PET-MAD, by classical dynamics gives K2Cu10S7 in C2 (element: Cu, temperature: 600, vacancies: 0) an Ea for Cu diffusion (perfect crystal, uMLIP-MD) of 0.28 eV.
PET-MAD, by classical dynamics predicts that TlCuSc2Se4 in R3m (element: Cu, temperature: 600, vacancies: 0) has an Ea for Cu diffusion (perfect crystal, uMLIP-MD) of 0.48 eV.